Computed values

At the r2SCAN+rVV10 level, NH3 on β-Si3N4(0001) (6.0 Cl/nm², 6.0 NH/nm²) (not dissociated, surface concentration 0.67E14 cm-2) shows a nearest nonbonded approach of adsorbate N to surface Cl of 3.29 Å and a largest adsorption-induced change in N-H bond length of 0.001 Å.
At the r2SCAN+rVV10 level, SiMe3(NMe2) adsorbed on Si(100)-(2×1), with one Cl on each dimer atom (not dissociated, surface concentration 0.85E14 cm-2) shows a nearest nonbonded approach of adsorbate N to surface Cl of 3.04 Å.